{"formula": "hydroxylated monoclinic HfO2(-111), with 2.3 terminal OH, 2.3 bridging OH and 2.3 H2O per nm²", "case": "N atom (in C6H18N3Sn; bonded to 2 C and Sn, and to Hf of the surface) of the adsorbed product of the step O-H* + Sn(NMe2)4 → O-Sn(NMe2)3* + HNMe2, coverage 0.76 per nm²", "xc": "PBEsol ΔSCF on r2SCAN+rVV10 geometries", "remark": "not checked against measurements; the product may have lower forms", "core-level N 1s binding-energy shift (relative to N bonded to 2 C and Sn in gaseous Sn(NMe2)4) [eV]": -0.38}
{"formula": "amorphous Ta2O5 surface at a coverage of 4.7 OH per nm²", "case": "N atom (in C5H16NSi, which has no bond to the surface; bonded to H, 2 C and Si; donating an H bond to O) of reacted SiMe3(NMe2) (turned into C5H16NSi (with H from the slab, with no bond to the surface)), coverage 0.79 per nm²", "xc": "PBEsol ΔSCF on r2SCAN+rVV10 geometries", "remark": "not checked against measurements; one small patch, and a learned potential made the glass; the surface is metastable, as it has a lower form; other products may be lower", "core-level N 1s binding-energy shift (relative to N bonded to 2 C and Si in gaseous SiMe3(NMe2)) [eV]": 1.97}